First-principles data

Compound & Case & Theory & Remark & Result \\
\hline
Sc-decorated Σ11 (113)[1-10] STGB of FCC Cu & on Cu sites, solute coverage 3.14 atoms/nm² & r2SCAN + Landauer transport & this method missed its lab check on pure metals' clean boundaries; may not be converged & increase in resistance-area product over the clean boundary 0.322 fΩ m²; area-specific resistance 0.387 fΩ m²; R̄ 30.5 %; conductance per area from the Landauer formula 0.7882 ×10¹⁵ S/m² \\
the reaction Ru(chd)(CO)3* → Ru(chd)(CO)2* + CO* on Ru/Si-terminated CsCl-type RuSi(110) & chd: 1,3-cyclohexadiene & r2SCAN+rVV10//rev-vdW-DF2 & the same calculation in rev-vdW-DF2 missed its lab check; DFT didn't follow the whole path; the saddle is mainly another motion than the bond's breaking & activation energy from the adsorbed reactant 0.11 eV; transition-state energy relative to the gas-phase reactant -0.65 eV \\
single gas-phase pair of neutral Ne and Kr atoms & head-on approach along the lowest potential curve found, at the stated c.m. energy & scalar-relativistic PBE0 & the same calculation in r2SCAN missed its lab check on noble gases' repulsion below 80 eV & r_min at 1000 eV 0.4515 Å; r_min at 3000 eV 0.2955 Å \\
bare tetragonal SrTiO3(001), TiO2-ended & etch step *OH + *OH → *O + H2O(g) (H2O forming from OH and a neighbouring OH; once the site has reacted with 2 HBr), 1.21 nm² cell & transition-state theory on r2SCAN+rVV10 & not checked against measurements; the initial surface may have a lower form; the products lie above the transition state & log10 of the rate constant for crossing the barrier (in s⁻¹) at 25 °C -1.6; log10 of the rate constant for crossing the barrier (in s⁻¹) at 250 °C 4.6; log10 of the rate constant for crossing the barrier (in s⁻¹) at 600 °C 7.8 \\
unsupported (001) thin film of β-phase (C2/m) Ga2O3 with a thickness of 2 cation layers & clean slab, indexed to a 12.2 × 3.0 × 5.8 Å bulk cell & LDA on r2SCAN+rVV10 geometries & not checked against measurements; the film left that phase as it relaxed, and what it became depends on the search & surface excess energy per unit area relative to the parent crystal, averaged over both sides 1.087 J/m²; energy relative to the bulk β (C2/m) phase 631.8 meV per cation; vacuum-level difference ΔE_vac between the two sides (absolute value) 0.00 eV \\
[RuF(OH)4(H2O)]2- (solvent: water) & octahedrally coordinated, doublet spin state & ωB97M-V/SMD//B3LYP-D4 with no outer waters & - & IAO-derived charge on the ruthenium atom 1.33 e; IAO charge q(F) of the ligand atom -0.78 e; mean IAO charge of the hydroxo ligands -0.67 e; net IAO charge on the coordinated water molecule 0.13 e; partial charge on the most positive H atom from intrinsic atomic orbital analysis 0.428 e; Ru spin population 0.89 \\
gaseous GeH2(OMe) & name: dihydrido(methoxo)germanium & CCSD(T)//ωB97X-D3(BJ) & not checked against measurements & IP_vert 8.23 eV; AIE 7.23 eV; vertical electron affinity EA_v 1.07 eV; electron affinity (adiabatic) 1.84 eV; VDE of the anion 2.58 eV \\
In_6 cluster adsorbed on bare tetragonal W2N(001) adopting the β-Mo2N structure & adsorption only, no surface reaction & PBEsol & the same calculation in r2SCAN+rVV10 missed its lab check; a larger cell may hold a lower, longer shape; the surface is metastable, as it has a lower form & energy of the heaped or upright form less the flat-lying form 0.37 eV \\
the aqueous oxidation of the Si-Si bond of SiH2(OH)-Si(GeH3)3 (a cluster model of SiGe) by H2O2 & 3 further explicit waters, etchant at 1 mol/L, an alternative to the lowest path found, multistep oxidation & LC-ωPBE-D3(BJ)/SMD//B3LYP-D4 & this method missed its lab check & largest free energy barrier at 25 °C measured from the reactants or any preceding minimum 121.2 kJ/mol \\
gaseous ReO & name: rhenium monoxide & ωB97M-V//ωB97X-D3(BJ) & not checked against measurements; a ground state's spin is unsure; lacks the spin-orbit correction & AIE 8.53 eV; vertical electron affinity EA_v 1.61 eV; electron affinity (adiabatic) 1.71 eV \\
silver substituted for one silicon atom 1.4 Å beneath the silicon-terminated (011) surface of RhSi with the MnP-type structure & lattice constants ordered b < a < c, silver displaced from the site upon relaxation & rev-vdW-DF2 & this method missed its lab check on pure metals & energy to replace one silicon atom with silver using the elemental solids as reservoirs 2.75 eV; E_seg (vs. equivalent site 4.2 Å deep, negative when this site is preferred) -0.67 eV \\
clean Co(0001) surface & C atom (bonded to F and 2 C, and to 2 Co of the surface) of intact adsorbed hexafluorobutadiene, at a coverage of 1.19/nm² & r2SCAN+rVV10 & - & interatomic distance between bonded C and F atoms 1.40 Å; C-C bond length (min) 1.43 Å; largest bond length d(C–C) 1.47 Å; min. C-Co bond length (to surface) 2.13 Å; largest C(adsorbate)–Co(surface) bond distance 2.30 Å; perpendicular height above the outermost heavy atom of the adsorbate-free substrate 2.0 Å \\
amorphous InGaZnO4 surface with 6.9 OH nm⁻² & etch step *In + *OH + HF(g) + HF(g) → *In-F + HF(g) + H2O(g) (HF turning OH into H2O, with a second HF as the proton's relay, with its F going to In), cell area 1.16 nm² & r2SCAN+rVV10 & one patch of a glass that a learned potential made; the saddle covers only a later part of the step; the surface is metastable, as it has a lower form & interatomic In-F distance in the activated complex (bond made by the reaction) 2.80 Å; interatomic F-H distance in the activated complex (bond made by the reaction) 1.02 Å; interatomic O-H distance in the activated complex (bond made by the reaction) 1.00 Å; F–H distance at the saddle point, shorter of two bonds broken by the reaction 1.30 Å; F-H distance at the transition state, a bond that the reaction breaks, longer of two 1.55 Å; interatomic O-In distance in the activated complex (bond cleaved by the reaction) 2.21 Å \\
the aqueous cleavage of the Ge-Si bond of Ge(SiH3)(OH)2-SiH3 (a cluster model of SiGe) by OH⁻ & 3 further explicit waters, etchant at 1 mol/L, associative path & PBE0-D3(BJ)/SMD//B3LYP-D4 & this method missed its lab check & reactant-complex free energy at 25 °C, referenced to the free reactants 7.0 kJ/mol; Gibbs free energy difference ΔG at 25 °C of transition state 1 (Ge-O formation accompanied by H transfer) with respect to the sum of the isolated reactants 36.6 kJ/mol; relative free energy ΔG of the adduct IM1 at 25 °C (separated reactants taken as zero) 31.9 kJ/mol; Gibbs energy at 25 °C of the second transition state, where the germanium–silicon bond breaks, referenced to infinitely separated reactants 72.3 kJ/mol; G_rel of intermediate 2 after bond scission and attachment of a new group to the center (25 °C, reference: separated reactants) 69.7 kJ/mol; Gibbs free energy of TS3 (H transfer) relative to the separated reactants at 25 °C 74.6 kJ/mol \\
a-SiO2 surface with OH coverage of 4.1 nm⁻² & etch step (*O)Si(OH)3 + HF(g) → *OH + SiF(OH)3(g) (HF breaking the last Si-O back bond; once the site has reacted with 2 H2O), four-coordinate Si site, Si-O = 1.61/1.61/1.63/1.65 Å in the initial state, 1.63 Å bond dissociates, 1.45 nm² periodic cell & rev-vdW-DF2//r2SCAN+rVV10 & r2SCAN+rVV10 missed its lab check on barriers; one patch of a glass that a learned potential made; one site of one small amorphous model; the surface is metastable, as it has a lower form & E(TS) − E(adsorbed reactants) 1.53 eV; relative TS energy (separated reactants = 0) 0.85 eV; reverse barrier height measured from the adsorbed product state 1.60 eV \\
single gas-phase pair of neutral Sr and Au atoms & head-on approach along the lowest potential curve found, at the stated c.m. energy & scalar-relativistic ωB97M-V & not checked against measurements & r_min at 1 eV 2.092 Å; r_min at 3 eV 1.965 Å; r_min at 10 eV 1.737 Å; r_min at 30 eV 1.485 Å; r_min at 100 eV 1.204 Å; r_min at 300 eV 0.962 Å \\